Cd₆TeS₃Se₂ (space group Cm), neutral Se vacancy (V(Se)) (site 1 of 2), cell size N_atoms = 36
functional: DFT-r2SCAN
theoretical widest gap near the Fermi level: 1.396 eV
theoretical gap between filled and empty levels: 1.396 eV